First-principles data

## AuAlGa (F4̄3m)
r²SCAN results
formation energy: -0.4 eV per atom

## Pd₂BC₂ (I4/mmm)
GGA-PBE results
formation energy: 0.8 eV per atom

## HfZrTi2O8 (Pm), -1% uniaxial strain along [001]
GGA-PBEsol results
remark: doubtful
hole mass (harmonic mean over directions): 2.646 m_e

## MgZnSi2O6 (Cm)
GGA-PBEsol results
calculated smallest direct gap: 3.406 eV

## LiInAsCl (P-6m2)
PET-MAD-S 1.6 (machine-learned potential) results
lowest optical phonon at the zone centre (negative if imaginary): -126.4 cm⁻¹

## HfTiMo₂CN₃ (P3m1), uniaxial [11̄00] strain of +3.6%
GGA-PBE results
density of states within about 0.2 eV of the Fermi level: 0.655 states/eV per atom
energy relative to the unstrained cell: 13.52 meV/atom
uniaxial stress, positive in tension: 12.12 GPa

## CrMn₃P₄O₁₆ (Pm)
PBE+U results
lattice constant a: 4.866 Å
lattice constant b: 5.970 Å
lattice constant c: 9.842 Å
β of the conventional cell: 90.90 °

## HfSe₂ (P6₃/mmc)
rVV10 results
remark: doubtful
density of states within about 0.2 eV of the Fermi level: 0.128 states/eV per atom

## Zn4SSe3 (R3m)
GGA-PBEsol results
density: 5.098 g/cm³
mean distance to the nearest neighbour: 2.393 Å
lattice constant a: 3.938 Å
lattice constant c: 38.60 Å
mean distance from the Zn site to its 4 nearest neighbours: 2.413 Å

## K₂CdF₂I₂ (P4/mmm)
SevenNet-l3i5+D3(BJ) (machine-learned potential) results
elastic constant C11: 46.45 GPa
elastic constant C12: 19.05 GPa
elastic constant C13: 6.39 GPa
elastic constant C33: 32.27 GPa
elastic constant C44: -1.17 GPa

## ordered ReSe₁.₂₅Te₀.₇₅ (P3m1)
LDA results
remark: doubtful: it includes the strain energy of another functional's geometry
formation energy: 0.0 eV per atom

## HfZrGe₂O₈ (C2/m), uniaxial [010] strain of +1.5%
r²SCAN results
hole mass (harmonic mean over directions): 1.713 m_e